* m-hafnium(IV) oxide, complex formed by Ba replacing Hf and C replacing O, charge +2, at a 3-fold site of O, C1 symmetry: HSE06 at r2SCAN's lattice (remark: the structure may be metastable in r2SCAN) ⟨d(C–O)⟩ over 2 O neighbors of the defect C 1.302 Å
* c-diindium trioxide, complex formed by C replacing O and C replacing O, charge +4, C1 symmetry: r²SCAN (remark: further local modes may be missing) average C–O distance over 2 O neighbors of the defect C atom closest to O 1.339 Å, C-C bond distance at the defect site 1.379 Å, net μ_spin 0 μB
* rutile tin(IV) oxide, C replacing O, charge +2, C1 symmetry: PBEsol at r2SCAN's lattice ⟨d(C–O)⟩ over 2 O neighbors of the defect C 1.292 Å
* alpha-Al2O3 in R-3c, C on O's site next to Mg on Al's site, charge +1, C1 symmetry: RPBE at r2SCAN's lattice ⟨d(C–O)⟩ over 2 O neighbors of the defect C 1.573 Å, shortest Mg–O bond length at the defect 1.867 Å